| Compound | Symmetry | Case | Theory | Remark | Result |
|---|---|---|---|---|---|
| wurtzite CdSe | P63mc | Sb on Se's site | DD-RSH-CAM | this method missed its lab check on levels | emission width at 300 K (electron capture at charge 0) 0.35 eV |
| alpha-Si$_{3}$N$_{4}$ | - | tantalum interstitial (Ta$_\text{i}$) | DD-RSH-CAM | a lower state may be missing; this method missed its lab check on levels | emission width at 300 K (electron capture at charge +2) 0.54 eV |
| zinc-blende InP | F$\bar{4}$3m | titanium interstitial (Ti$_\text{i}$) | hybrid DFT (HSE06) | a lower state may be missing; this method missed its lab check on levels | emission width at 300 K (electron capture at charge +3) 0.26 eV |
| ZrO2 | Pca21 | interstitial Co | DD-RSH-CAM | a lower state may be missing; this method missed its lab check on levels | emission width at 300 K (hole capture at charge +1) 0.69 eV |